Computed values

Formula & Case & Functional & Remark & Result \\
\hline
thermal ALD sequence of Co[MeC(NMe)2]2 and then Al(C$_{2}$H$_{5}$)$_{3}$ for CoAl growth on (110)-oriented, Al/Co-terminated CoAl & doses: 10 Pa for 2 s then 100 Pa for 10 s, with 5 s purges, Me-amd: N,N'-dimethylacetamidinate & a mean-field microkinetic model on RPBE//rev-vdW-DF2 (worse than guessing on published processes) & this model missed its lab check; the model has no sink for the precursor's carbon, so any that stays limits growth; no growth of CoAl, with solid C favoured; that may be false, as this functional puts deposition too far uphill; not yet steady & net GPC (Al, 400 °C) 0.10 atoms/nm² \\
thermal ALD of Al$_{3}$Ti on Al-terminated Al$_{3}$Ti(110) using Ti(CH$_{3}$)Cl$_{3}$ and then Al(C$_{2}$H$_{5}$)$_{3}$ & doses: 10 Pa for 2 s then 100 Pa for 10 s, with 5 s purges & a mean-field microkinetic model on RPBE//rev-vdW-DF2 (worse than guessing on published processes) & this model missed its lab check; growth from the precursor alone may be false; the model has no sink for the precursor's carbon, so any that stays limits growth; saturation is unsure, as dense layers rebuild the surface; self-limited growth, off the film's composition, with solid TiC favoured; the precursor alone deposits more if its residues can form a compound & net GPC (Al, 200 °C) 0.00 atoms/nm²; net GPC (Ti, 200 °C) 4.0 atoms/nm² \\
thermal ALD of Ni2Al3 on Al-terminated Ni2Al3(10-11) from Ni(iPr-dad)2, then AlCl3, then H2 & doses: 10 Pa for 2 s then 100 Pa for 10 s then 100 Pa for 10 s, with 5 s purges, iPr-dad: 1,4-diisopropyl-1,4-diazabutadiene & a mean-field microkinetic model on optB88-vdW//rev-vdW-DF2 (worse than guessing on published processes) & this model missed its lab check; the precursor already loosens a ligand as it lands; the model has no sink for the precursor's carbon, so any that stays limits growth; no growth of Ni2Al3, with solid AlN favoured; that may be false, as this functional puts deposition too far uphill & net GPC (Al, 100 °C) 0.00 atoms/nm²; net GPC (Ni, 100 °C) 0.00 atoms/nm²; net GPC (Al, 200 °C) -0.010 atoms/nm²; net GPC (Ni, 200 °C) 0.00 atoms/nm² \\